r²SCAN+U gives Cu2FeO4 [I41/amd] an unscreened plasma energy of the conduction electrons of 1.98 eV, a lowest principal unscreened plasma frequency of 0.39 eV, a lowest-energy plasmon of 6.91 eV, a solar absorptance at zero transmittance of 77 %, a T$_{lum}$ (film thickness 10 nm) of 66 % and a hyperbolic spectral bandwidth Δ(ħω) of 0.46 eV.
DFT-r2SCAN gives Pt12AuSb3 [P4/mmm] an unscreened plasma energy of the conduction electrons of 2.22 eV, a lowest principal unscreened plasma frequency of 2.00 eV, a lowest-energy plasmon of 22.89 eV, a solar absorptance at zero transmittance of 40 %, a T$_{lum}$ (film thickness 10 nm) of 13 % and a hyperbolic spectral bandwidth Δ(ħω) of 0.00 eV.
DFT-r2SCAN gives Zr3InN [C2/m] an unscreened plasma energy of the conduction electrons of 2.06 eV, a lowest principal unscreened plasma frequency of 1.83 eV, a lowest-energy plasmon of 14.27 eV, a solar absorptance at zero transmittance of 45 %, a T$_{lum}$ (film thickness 10 nm) of 23 % and a hyperbolic spectral bandwidth Δ(ħω) of 0.00 eV.
r²SCAN+rVV10 gives LaAuSnS (lanthanum gold tin sulfide) [R-3m] an unscreened plasma energy of the conduction electrons of 3.42 eV, a lowest principal unscreened plasma frequency of 0.74 eV, a lowest-energy plasmon of 10.87 eV, a solar absorptance at zero transmittance of 52 %, a T$_{lum}$ (film thickness 10 nm) of 36 % and a hyperbolic spectral bandwidth Δ(ħω) of 0.39 eV.
DFT-r2SCAN gives YIrSi (yttrium iridium silicide) [Pnma] an unscreened plasma energy of the conduction electrons of 2.63 eV, a lowest principal unscreened plasma frequency of 2.13 eV, a lowest-energy plasmon of 17.96 eV, a solar absorptance at zero transmittance of 54 %, a T$_{lum}$ (film thickness 10 nm) of 31 % and a hyperbolic spectral bandwidth Δ(ħω) of 0.00 eV.
r²SCAN+rVV10 predicts that MgAlC [R-3m] has an unscreened plasma energy of the conduction electrons of 2.64 eV, a lowest principal unscreened plasma frequency of 2.00 eV, a lowest-energy plasmon of 17.39 eV, an interband absorption edge of 0.39 eV, a solar absorptance at zero transmittance of 57 % and a T$_{lum}$ (film thickness 10 nm) of 59 %.
DFT-r2SCAN gives Zr$_{6}$MoZn$_{5}$ intermetallic [Cmmm] an unscreened plasma energy of the conduction electrons of 2.54 eV, a lowest principal unscreened plasma frequency of 1.94 eV, a lowest-energy plasmon of 15.75 eV, a solar absorptance at zero transmittance of 45 %, a T$_{lum}$ (film thickness 10 nm) of 17 % and a hyperbolic spectral bandwidth Δ(ħω) of 0.00 eV.
DFT-r2SCAN gives Ba3Pd3Al [Cmcm] an unscreened plasma energy of the conduction electrons of 2.17 eV, a lowest principal unscreened plasma frequency of 1.44 eV, a lowest-energy plasmon of 7.03 eV, a −Re(ε)/Im(ε) at a wavelength of 633 nm of 0.22, a solar absorptance at zero transmittance of 45 % and a T$_{lum}$ (film thickness 10 nm) of 41 %.
DFT-r2SCAN predicts that ScCo$_{4}$Ge$_{6}$ (scandium cobalt germanide) [I-42m] has an unscreened plasma energy of the conduction electrons of 2.80 eV, a lowest principal unscreened plasma frequency of 2.03 eV, a lowest-energy plasmon of 18.73 eV, a solar absorptance at zero transmittance of 52 %, a T$_{lum}$ (film thickness 10 nm) of 19 % and a hyperbolic spectral bandwidth Δ(ħω) of 0.00 eV.
DFT-r2SCAN gives MnPd$_{4}$Au$_{3}$ intermetallic [I4/mmm] an unscreened plasma energy of the conduction electrons of 5.34 eV, a lowest-energy plasmon of 23.92 eV, a −Re(ε)/Im(ε) at a wavelength of 633 nm of 0.29, a solar absorptance at zero transmittance of 36 %, a T$_{lum}$ (film thickness 10 nm) of 23 % and a hyperbolic spectral bandwidth Δ(ħω) of 0.00 eV.
DFT-r2SCAN gives AsCoNdO [P4/nmm] an unscreened plasma energy of the conduction electrons of 3.38 eV, a lowest principal unscreened plasma frequency of 0.52 eV, a lowest-energy plasmon of 15.15 eV, a solar absorptance at zero transmittance of 62 %, a T$_{lum}$ (film thickness 10 nm) of 46 % and a hyperbolic spectral bandwidth Δ(ħω) of 0.54 eV.
DFT-r2SCAN predicts that Y$_{5}$ZrN$_{6}$ (yttrium zirconium nitride) [C2/m] has an unscreened plasma energy of the conduction electrons of 3.89 eV, a lowest principal unscreened plasma frequency of 3.72 eV, a lowest-energy plasmon of 1.50 eV, a transparency bandwidth above the plasmon resonance of 0.83 eV, a solar absorptance at zero transmittance of 60 % and a T$_{lum}$ (film thickness 10 nm) of 84 %.
DFT-r2SCAN gives Mg8PtZn2 [C2/m] an unscreened plasma energy of the conduction electrons of 5.99 eV, a lowest principal unscreened plasma frequency of 5.59 eV, a lowest-energy plasmon of 11.67 eV, a −Re(ε)/Im(ε) at a wavelength of 633 nm of 1.1, a solar absorptance at zero transmittance of 22 % and a T$_{lum}$ (film thickness 10 nm) of 18 %.
DFT-r2SCAN predicts that Sr$_{2}$Ca$_{6}$Pt intermetallic [Fm-3m] has an unscreened plasma energy of the conduction electrons of 2.93 eV, a lowest-energy plasmon of 4.37 eV, a transparency bandwidth above the plasmon resonance of 0.00 eV, a −Re(ε)/Im(ε) at a wavelength of 633 nm of 1.2, a solar absorptance at zero transmittance of 32 % and a T$_{lum}$ (film thickness 10 nm) of 58 %.
DFT-r2SCAN predicts that Pd$_{5}$Bi$_{3}$ intermetallic [Cmcm] has an unscreened plasma energy of the conduction electrons of 3.69 eV, a lowest principal unscreened plasma frequency of 3.33 eV, a lowest-energy plasmon of 12.56 eV, a −Re(ε)/Im(ε) at a wavelength of 633 nm of 0.35, a solar absorptance at zero transmittance of 35 % and a T$_{lum}$ (film thickness 10 nm) of 23 %.
DFT-r2SCAN gives Li$_{8}$InO$_{6}$ (lithium indium oxide) [R-3] an unscreened plasma energy of the conduction electrons of 1.34 eV, a lowest-energy plasmon of 1.48 eV, a transparency bandwidth above the plasmon resonance of 1.05 eV, a solar absorptance at zero transmittance of 80 %, a T$_{lum}$ (film thickness 10 nm) of 94 % and a hyperbolic spectral bandwidth Δ(ħω) of 0.00 eV.